DFT results

crystal & space group & system & method & remark & a$_{iso}$(²⁷Al) [MHz] & axial part b of the aluminum-27 hyperfine interaction (A∥ = A$_{iso}$ + 2b) [MHz] \\
\hline
alpha-Al2O3 & R-3c & interstitial Ta, charge +2, spin 1/2, about Ci symmetry, nucleus: Al with 6 O at 1.82 to 2.02 Å, 3.71 Å from the atom with the most spin, mean of 4 alike & DD-PBE0 on HSE06 geometries & this charge is never the stable one; the isotropic part lacks core polarization & 8.80 & 0.77 \\
aluminum nitride & - & Zr–Hf defect pair ($\mathrm{Zr_{Al}}$–$\mathrm{Hf_{Al}}$), charge 0, spin 1, about Cs symmetry, nucleus: Al with 4 N at 1.87 to 1.92 Å, 4.67 Å from the atom with the most spin & DD-PBE0 on HSE06 geometries & the ground state is unsure; the isotropic part lacks core polarization & 8.85 & 0.47 \\